Simulation summary

When Ag-decorated Σ11 (113)[1-10] STGB of FCC Ir (Ir-site substitution, solute areal density 2.72 nm⁻²) is calculated with PBEsol + Landauer transport (remark: the same calculation in r2SCAN missed its lab check on pure metals' clean boundaries; may not be converged), the excess specific resistance relative to the clean boundary is 0.19 fΩ m², the resistance-area product is 0.468 fΩ m², the 1 − T̄ (T̄ = mean electron transmission probability) is 49.0 % and the area-normalized Landauer conductance is 1.046 ×10¹⁵ S/m².

When the (B(Ga)–N(i)) defect complex in gallium nitride (charge 0, spin 1/2, about Cs symmetry, nucleus: Ga with 4 N at 1.91 to 2.01 Å, 2.41 Å from the atom with the most spin, mean of 2 alike) is calculated with HSE06 hybrid DFT (remark: the isotropic part lacks core polarization), the smallest-magnitude principal value of the ⁶⁹Ga hyperfine tensor is 55.7 MHz, the gallium-69 hyperfine parameter along the principal axis of second-strongest coupling is 59.1 MHz and the largest-magnitude principal value of the ⁶⁹Ga hyperfine tensor is 81.4 MHz.

When the reaction MoCl5 → MoCl4* + Cl* at a full inhibitor layer of bis(dimethylamino)dimethylsilane (bound by SiMe2(NMe2)2 + H* → SiC4H12N* + C2H7N; 1.7 per nm²) on OH-terminated amorphous HfO2 (6.7 OH nm⁻²) (1.19 nm² supercell) is calculated with r²SCAN+rVV10 (remark: not checked against measurements; a surface atom is drawn up, over an unknown barrier; one patch of a glass that a learned potential made), the ΔE, separated reactants → adsorbed products is -2.18 eV.

We ran HSE06 hybrid DFT on Tc on Ga's site in β-Ga2O3 [C2/m] (in its lowest form at each charge) (remark: the supercell may bias an open shell's anisotropy; not checked against measurements) and found that its minimum eigenvalue of the elastic dipole tensor P(q = +2), electron chemical potential at the VBM (positive for a defect that expands the host) is 1.7 eV, its elastic dipole P_mid (intermediate eigenvalue, positive for outward expansion of the crystal), charge +2, EF = VBM is 4.1 eV and its elastic dipole tensor, max. principal value (q = +2, EF at VBM, > 0 for expansion) is 6.5 eV.

We ran LAK on r²SCAN geometries on an O atom (bonded to 1 Ga and 2 Zn; 2.12 Å from the defect) at an O vacancy (charge +2; the missing O was bonded to 1 In and 2 Ga; nearest metals In at 1.8 Å, Ga at 2.1 Å, Ga at 2.9 Å, Zn at 3.2 Å and Ga at 3.3 Å) in amorphous In-Ga-Zn oxide (In:Ga:Zn = 1:2:1) (remark: such values missed their lab check; a learned potential made the glass) and found that its C_Q(¹⁷O) is -2.22 MHz.

We ran HSE06 (relaxed in HSE06) + transition-state theory with r²SCAN prefactors on substitutional H on an O site (H_O) in low-density amorphous InGaZnO4 (4.75 g/cm³) (average over sites) (remark: a learned potential made the glass; not checked against measurements) and found that its base-10 logarithm of the transition-state-theory rate (per second) of the lowest-barrier H hop between metal neighbors, q = +1, 100 °C is -7.0, its base-10 logarithm of the transition-state-theory rate (per second) of the lowest-barrier H hop between metal neighbors, q = +1, 250 °C is -1.0 and its base-10 logarithm of the transition-state-theory rate (per second) of the lowest-barrier H hop between metal neighbors, q = +1, 400 °C is 2.3.

When aqueous-phase scission of the silicon–germanium bond in SiH(OH)2-GeH3 (a molecular model for SiGe) by the HF2⁻ ion (explicit solvation by 3 further H2O, 1 mol dm⁻³ etchant, by an associative mechanism) is calculated with PBE0-D3(BJ)/SMD//B3LYP-D4 (remark: this method missed its lab check), the ΔG(separated reactants → product complex) at 25 °C is -79.6 kJ mol⁻¹.

We ran rev-vdW-DF2 on CH2C(CH2)NC(CH3)NC(CH2)CH2* on the Ni-terminated δ-Ni2Si(100) surface (axes b < a < c) (remark: this method missed its lab check) and found that its energy of formation from CH4(g), NH3(g) and H2(g) is 7.38 eV.

We ran RPBE//r²SCAN+rVV10 on the ligand transfer F* + HCl → Cl* + HF, which hands Cl to a top Al atom (originally bonded to 2 O and 2 F) on surface-fluorinated α-Al2O3(0001), 10.2 F nm⁻² (1.37 nm² surface cell) (remark: not checked against measurements; the starting site has a lower form) and found that its binding energy of the reactant on the surface before reaction (negative if bound) is 0.15 eV, its overall reaction energy, separated reactants to separated products is 0.25 eV, its reaction energy to the adsorbed products, referenced to the separated reactants, excluding desorption is 0.46 eV and its reaction energy of the product desorption step is -0.21 eV.

We ran r²SCAN+rVV10 on the reaction Y-O + HF → Y-F + H-O of one molecule with one Y-O bond in a-Y2Si2O7 (at one 2.44 Å bond picked as typical, with the attacked Y bonded to 7 O, and the leaving O to 1 Si and 2 Y at angles of 102° and 136° to the bond, in the product) (remark: a learned potential made the glass; other bonds change too; the molecule falls apart with no barrier) and found that its Y(attacked)–O(leaving) distance is 3.19 Å, its r(Y_attacked–F_molecule) is 2.18 Å, its r(F_mol···H_transferred) is 3.29 Å and its distance between the leaving O and the transferred H is 0.98 Å.

When the loss of one H atom from adsorbed CHCHCHCHCO to the Rh(111) surface, leaving CCHCHCHCO* and H* is calculated with rev-vdW-DF2 (remark: not checked against measurements), the reaction energy with each species adsorbed separately is 0.01 eV.

When the gas-phase dissociative electron attachment e⁻ + FeCpCl(CO) → FeCpCl⁻ + CO is calculated with r²SCAN-D4//ωB97X-D3(BJ) (remark: not checked against measurements; a ground state's spin is unsure), the thermochemical threshold Eth(0 K) is -0.25 eV.